crystal & symmetry & system & theory & remark & result \\
\hline
CdSbAs & C2 & - & G0W0 with spin-orbit coupling & - & computed band gap 0.56 eV \\
NaMn3(CO3)4 & P-1 & - & r2SCAN+U & - & bulk modulus 88 GPa \\
rutile GeO2 & P42/mnm & - & a photodiode's simulation (drift-diffusion, with HSE06's gap and carriers and r2SCAN+rVV10's spectrum) & for evenly absorbed light, since the calculation absorbs none & photodiode bandwidth 6.28 GHz; saturation current density 1693.2 A/cm² \\
V2CrS4 & C2/m, No. 12 & - & revTPSS & - & volume 15.0 Å³ per atom \\
CoAgSr2N2 & Pmmm, No. 47 & - & HSE06 & - & computed band gap 1.25 eV \\
Nb8Fe & Fmmm & (012) surface & r2SCAN+rVV10 & - & surface energy 2.75 J/m² \\
GaCdSbTe & Pca2_1, No. 29 & temperature: 600, bands: hse06, carriers: holes, doping: 19 & AMSET without the carriers' screening of phonons (r2SCAN's bands fitted to HSE06's, with spin-orbit coupling) & - & mobility of holes at 600 K by AMSET 53 cm²/(V s); mobility of holes at 600 K by AMSET along the second-best axis 52 cm²/(V s); share of polar phonons in the pure crystal's scattering of holes at 600 K 92 %; rate at which polar phonons scatter holes in the pure crystal at 600 K 57.5 per ps; mobility with 10¹⁹ holes per cm³ at 600 K by AMSET 43 cm²/(V s); conductivity with 10¹⁹ holes per cm³ at 600 K by AMSET 69 S/cm \\
SnAg2BaS4 & I222, No. 23 & carriers: holes, per-atom: 0.1 & PBEsol & - & superconducting temperature with 0.1 holes per atom 1.8 K; superconducting temperature by anisotropic theory with 0.1 holes per atom 2.3 K; electron-phonon coupling λ with 0.1 holes per atom 0.67; logarithmic mean energy of the phonons that couple with 0.1 holes per atom 5.9 meV \\
Pt4Sc5Ge6 & Immm, No. 71 & - & r2SCAN & - & bulk modulus 131 GPa \\
beta-CdC2O4 & - & - & r2SCAN+rVV10 & - & highest vibration at Γ, without the longitudinal shift 1626 cm⁻¹; strongest Raman line between 120 and 400 cm⁻¹ 180 cm⁻¹; scattering efficiency of the strongest Raman line between 120 and 400 cm⁻¹ 40.5 10⁻⁹ per cm and steradian; share of the strongest Raman line between 120 and 400 cm⁻¹ in the spectrum's area 11 %; scattering efficiency of all the Raman lines between 120 and 400 cm⁻¹, longitudinal ones aside 117.0 10⁻⁹ per cm and steradian \\
Bi3Ni2 & P6_3/mmc, No. 194 & - & r2SCAN & - & magnetic moment 0.00 μB per atom \\
Ni4Sb3Te5 & R3, No. 146 & - & r2SCAN & - & volume 21.4 Å³ per atom \\